Computed values

compound	system	method	remark	result
amorphous HfSiO4	interstitial K	HSE06	this method failed its lab check; a learned potential made the glass; the carrier often lies away from the defect	standard deviation over sites of the transition level above valence band (+1/0) 0.19 eV
Ti33.33O66.67 glass (at.%)	N at the O position (N_{O})	HSE06	this method failed its lab check; a learned potential made the glass	standard deviation over sites of the transition level above valence band (+1/0) 0.31 eV; standard deviation over sites of the transition level above valence band (0/-1) 0.16 eV; standard deviation over sites of the transition level above valence band (+1/-1) 0.20 eV
La40O60 glass (at.%)	Sc at the La position (Sc_{La})	HSE06	this method failed its lab check; a learned potential made the glass; the carrier often lies away from the defect	standard deviation over sites of the transition level above valence band (0/-1) 0.19 eV
Si40N40O20 glass (at.%)	Gd at the Si position (Gd_{Si})	HSE06	this method failed its lab check in oxides; a learned potential made the glass	standard deviation over sites of the transition level above valence band (0/-1) 0.13 eV